Computed values

| Crystal | Space group | Case | Theory | Remark | Result |
|---|---|---|---|---|---|
| amorphous Si3N4 | - | Ni on Si's site, mean over sites | hybrid DFT (HSE06) | this method failed its lab check in oxides; a learned potential made the glass; only 1 of 6 sites gave a value | Anderson effective correlation energy U for the -1 charge state 1.57 eV |
| orthorhombic Cu2CdSnTe2S2 | Fmm2 | holes | HSE06 + SOC | - | peak τ-scaled power factor σS²/τ at 300 K 12 ×10¹⁰ W/(m K² s); peak τ-scaled power factor σS²/τ at 600 K 33 ×10¹⁰ W/(m K² s); peak τ-scaled power factor σS²/τ at 900 K 53 ×10¹⁰ W/(m K² s) |
| hexagonal Y5Sb3 | P6_3/mcm | - | DFT (r2SCAN) | - | θ_CW 232 K |
| Mo2Se3S | P-6m2 | holes | r²SCAN + SOC | The undoped crystal's own electrons and holes change the coefficient by 10 μV/K or more up to 10¹⁹ per cm³ at 600 K and up to 10¹⁹ at 900 K, and the second set's often at heavier doping and lower temperature too. Those values, of which some even have their sign reversed, hang on the gap, and on giving electrons and holes the same relaxation time. r2SCAN usually makes a gap too narrow | peak τ-scaled power factor σS²/τ at 300 K under the constraint abs(S) ≥ 100 μV K⁻¹ 4.0 ×10¹⁰ W/(m K² s); peak τ-scaled power factor σS²/τ at 600 K under the constraint abs(S) ≥ 100 μV K⁻¹ 20 ×10¹⁰ W/(m K² s) |
| tetragonal SrSbTe2F | P4/nmm | - | r²SCAN+rVV10 | - | calculated smallest direct gap 0.10 eV; calculated band gap including spin-orbit coupling 0.00 eV |
| Ba8PdAgAu2 | P2/m | - | DFT (r2SCAN) | - | principal component of the electric field gradient at the gold site 5.23 ×10²¹ V/m²; EFG asymmetry parameter η at the Au site 0.70; abs(C_Q) for Au 69.1 MHz; highest-frequency Au NQR line 37.2 MHz |
| orthorhombic TaFeIrPt | Pmmm | - | DFT (r2SCAN) | - | principal component of the electric field gradient at the tantalum site 3.91 ×10²¹ V/m²; EFG asymmetry parameter η at the Ta site 0.72; abs(C_Q) for Ta 300 MHz |
| 15R-ZnS | R3m | electrons | r²SCAN + SOC | - | Seebeck coefficient at 600 K and a carrier concentration of 1e+18 cm⁻³ -378 uV/K; Seebeck coefficient at 600 K and a carrier concentration of 1e+19 cm⁻³ -191 uV/K |
| orthorhombic NiCu | Pnma | - | r²SCAN + SOC | - | magnetic anisotropy energy density 0.13 MJ/m³; magnetocrystalline energy 0.018 meV per magnetic atom; magnetocrystalline anisotropy field μ₀H_A 1.2 T; dimensionless magnetic hardness (κ) 1.49; theoretical maximum energy product 15 kJ/m³ |
| cubic In2O3 | - | interstitial Cr atom | r²SCAN with HSE06 band edges | further charges may be stable | 300 K emission peak width (FWHM) for capture of a CBM electron by the +4 charge state 0.65 eV |
| hexagonal Ga2S3 | P61 | electrons | HSE06 + SOC | - | peak τ-scaled power factor σS²/τ at 600 K 18 ×10¹⁰ W/(m K² s); peak τ-scaled power factor σS²/τ at 900 K 27 ×10¹⁰ W/(m K² s) |
| rhombohedral LaGa3(BO3)4 | R32 | electrons | HSE06 + SOC | - | Seebeck coefficient at 600 K and a carrier concentration of 1e+18 cm⁻³ -619 uV/K; Seebeck coefficient at 600 K and a carrier concentration of 1e+19 cm⁻³ -423 uV/K; Seebeck coefficient at 600 K and a carrier concentration of 1e+20 cm⁻³ -240 uV/K; Seebeck coefficient at 600 K and a carrier concentration of 1e+21 cm⁻³ -86 uV/K |